Simulation summary

Q: What does a mean-field microkinetic model on r²SCAN+rVV10//rev-vdW-DF2 (worse than guessing on published processes) give for thermal ALD of Cu on Cu(111) using Cu(acac)2 and NH₃ (doses: 10 Pa for 2 s then 100 Pa for 10 s, with 5 s purges, acac: acetylacetonate) (remark: this model missed its lab check; the precursor already loosens a ligand as it lands; the model has no sink for the precursor's carbon, so any that stays limits growth; no growth of Cu, with solid C favoured; that may be false, as this functional puts deposition too far uphill)?
A: The net Cu loading per cycle at T = 200 °C is 0.00 atoms/nm² and the net Cu loading per cycle at T = 300 °C is 0.0088 atoms/nm².

Q: What does RPBE on r²SCAN geometries give for a Pd atom occupying a Ta lattice site (PdTa) in TaB₂ in No. 191 (remark: not checked against measurements)?
A: The solution energy of Pd relative to bulk Pd and bulk Ta is 2.23 eV.

Task: estimate the rev-vdW-DF2 on r²SCAN+rVV10 geometries result for one Ta atom on free-standing monolayer 1H-MoSe2 with a vacancy of one Mo and three of its Se neighbours (cut from the upper face) (remark: the same calculation in r2SCAN+rVV10 missed its lab check).
Answer: depth of the deepest binding site below the free-atom energy (positive if bound) 9.23 eV, E_TS − E_free atom for penetration through the sheet -8.02 eV, energy of the lowest-energy site referenced to the adatom on the pristine sheet -6.90 eV and energy at the through-sheet saddle point with respect to an adatom on the defect-free sheet -5.68 eV

Q: What does DFT (r2SCAN) give for SiO₂ in No. 92 (α-cristobalite type, shear plane (011), shear direction [100], other stresses relaxed to zero)?
A: The linear-elastic shear modulus is 36 GPa.

Task: estimate the DFT-PBEsol result for the band of the skeletal bend at C bonded to three C and Pt (the higher in wavenumber of 2 such; 2 modes per cell) at the reacting site after the step Pt(MeCp)Me3 → C9H15Pt* + H* (Pt(MeCp)Me3 dissociates at a C-H bond of the ring's methyl) on Ir(111), with a quarter layer of O in fcc hollows (2×2) (1.0 nm² cell) (remark: not checked against measurements; the product may have lower forms).
Answer: infrared intensity I_⊥ (per cell, field perpendicular to the surface plane) 4.5 km/mol

Q: What does ωB97X-D3(BJ) give for the gas-phase protolysis Pt(MeCp)(CH3)I2 + HI → Pt(MeCp)I3 + CH4?
A: The bond length r(Pt–C) (reactant 1, reacting bond) is 2.06 angstrom, the Mayer bond order (MBO) of the reactive Pt–C bond in the first reactant is 0.92, the Hirshfeld atomic charge on platinum in reactant 1 is 0.41 e, the R_H–I (reacting bond in reactant 2) is 1.61 angstrom and the Mayer bond order of the second reactant's reacting hydrogen–iodine bond is 0.99.

Q: What does DFT (r2SCAN) give for vacancy-mediated migration of Nb in Ti₅Si₃ in No. 193 (at a Ti lattice site with a paired Ti vacancy, rich limits bounded by the pure elements or by spontaneously forming vacancies, no competing compounds included) (remark: this method missed its lab check; diffusion in real samples may be far faster)?
A: The Q with thermal equilibrium vacancies (Ti-rich limit) is 6.01 eV and the Q with thermal equilibrium vacancies (Si-rich limit) is 4.71 eV.

Task: estimate the optB88-vdW//rev-vdW-DF2 result for the elementary step MoO₂Cl₂* → MoOCl₂* + O* on NH-covered Mo(321) with 12.6 preadsorbed NH per nm² (in-plane cell area 1.11 nm²) (remark: the same calculation in rev-vdW-DF2 missed its lab check on clean surfaces' barriers; a bond is so stretched that an adsorbate may be little more than its pieces; it may split as it lands; the barrier may be far too high, as the path may not begin at the reactant's lowest pose; the layer rearranges into a higher form than its reference, and a lower one may exist; the barrier may be far too high, as the top wasn't joined to the reactant; no saddle, as the path falls straight to the products).
Answer: maximum energy along the proposed reaction path, relative to the adsorbed reactant 0.64 eV

Task: estimate the hybrid DFT (HSE06) result for a S atom occupying an O lattice site (SO) in HfZrO₄ in No. 7 (O site, 2 Hf + 1 Zr neighbours at a mean 2.11 Å, net moment 0 μB at charge +2 and 1 μB at charge +1, metastable form at charge +1) (remark: a lower electronic state was found; one charge is never the lowest (negative U); such energies were too low in their lab check).
Answer: vertical transition energy for radiative electron capture, initial charge state +2 0.40 eV

Task: estimate the binary-encounter-Bethe (BEB) theory on G0W0 levels//ωB97X-D3(BJ) result for gaseous MoCl3(PMe3)2 (name: trichlorobis(trimethylphosphine)molybdenum) (remark: not checked against measurements).
Answer: total ionization cross section at an incident electron energy of 8 eV 0.163 Å², total ionization cross section at an incident electron energy of 10 eV 0.998 Å², total ionization cross section at an incident electron energy of 12 eV 3.58 Å², total ionization cross section at an incident electron energy of 15 eV 9.31 Å², total ionization cross section at an incident electron energy of 20 eV 19.8 Å² and total ionization cross section at an incident electron energy of 30 eV 33.8 Å²

Task: estimate the rev-vdW-DF2//r²SCAN+rVV10 result for the reaction O-H* + InCl3 → O-InCl2* + HCl (first ligand exchange) on hydroxylated β-Ga₂O₃(010) surface (5.8 terminal OH nm⁻², 5.8 bridging OH nm⁻²) (A = 1.37 nm² per surface cell) (remark: not checked against measurements; a more strongly bound state lies off this path).
Answer: energy of adsorption before reaction, with negative values for bound states -1.84 eV

Task: estimate the hybrid DFT (HSE06) result for Ga on Ti's site next to a vacancy of O in rutile TiO2 in P42/mnm (charge +2, spin 1/2, about C1 symmetry, nucleus: Ti with 6 O at 1.80 to 2.18 Å, 2.18 Å from the atom with the most spin).
Answer: site-projected net spin of p character (PAW sphere) -0.003 electrons and d-orbital spin population in the atom's PAW sphere -0.011 electrons